DFT results

Q: What does RPBE on r2SCAN geometries give for the recoil ejection of O from the surface of hydroxylated monoclinic-HfO2(001) slab with 7.6 nm⁻² bridging OH (primary knock-on atom O, 2.22 Å deeper than the outermost atom, 3 O–Hf bonds to the slab, directed along the normal toward vacuum, 1.06 nm² cell, 0 K) (remark: not checked against measurements)?
A: The frozen-atom removal energy (to take neutral O far away with every atom frozen) is 9.08 eV.